Calculated properties

compound & symmetry & system & theory & remark & result \\
\hline
NbHf$_{2}$SiC$_{4}$ & P3m1, No. 156 & - & MACE-MPA-0 (machine-learned potential) & - & elastic constant C$_{44}$ 35.70 GPa; Poisson's ratio from the Hill-averaged bulk and shear moduli 0.373; polycrystalline longitudinal sound velocity 5.018 km s⁻¹; isotropic aggregate V$_{S}$ 2.256 km s⁻¹; θ$_{D}$ from the mean sound velocity 311.6 K \\
Nb3Ni2 & P63/mmc & +3.38% shear strain between [11-20] and [0001] & DFT (r2SCAN) & - & computed band gap 0.00 eV \\
Ti-Pd-Sn compound Ti$_{6}$PdSn & P3, No. 143 & - & DFT-PBEsol & doubtful: the average over energy may be far from the value at the Fermi level itself, and can even change the other way & D(E) averaged from about 0.4 eV below to about 0.4 eV above E$_{F}$ 1.147 states/eV per atom \\
Cr$_{2}$C (chromium carbide) & I4/mcm, No. 140 & - & DFT-PBEsol & - & formation energy -0.04 eV atom⁻¹ \\
Li6AsP & P-6m2 & - & DFT (r2SCAN) & - & mean atomic volume 15.5 Å³ per atom \\
Cl & Cmce, No. 64 & - & GW (G₀W₀@HSE06) & - & computed E$_{g}$^dir 7.038 eV \\
Ba-Cu-Ga compound BaCuGa$_{3}$ & I4mm, No. 107 & biaxial ε$_{∥}$ = +0.8%, (001) plane & DFT-PBEsol & - & D(E) averaged from about 0.2 eV below to about 0.2 eV above E$_{F}$ 0.426 states/eV per atom; ΔE vs. the undeformed cell 0.646 meV/atom; mean in-plane stress σ$_{∥}$ (positive = tensile) 0.622 GPa \\
TlF (thallium fluoride) & Fm-3m, No. 225 & - & DFT-PBEsol & - & CBM effective mass 0.26 mₑ \\
Ba-Cu-Bi compound BaCuBi & P6$_{3}$/mmc, No. 194 & - & PBEsol+D3 & - & computed band gap 0.00 eV \\
RbLiCuAs (rubidium lithium copper arsenide) & P2$_{1}$/m, No. 11 & biaxial ε$_{∥}$ = +2%, (001) plane & GW (G₀W₀@HSE06) & - & computed band gap 1.33 eV \\
C$_{7}$H$_{3}$ClN$_{2}$O$_{2}$ & P-1, No. 2 & under an applied pressure of 1.5 GPa & r2SCAN+D3(BJ) & doubtful & CBM effective mass 7.51 mₑ \\
Hf-Sc-Cu-Au compound Hf$_{2}$Sc$_{4}$CuAu & Pmmm, No. 47 & [010]–[001] shear strain: +3% & DFT-PBEsol & - & D(E) averaged from about 0.2 eV below to about 0.2 eV above E$_{F}$ 1.030 states/eV per atom; ΔE vs. the undeformed cell 3.559 meV/atom; τ 1.864 GPa \\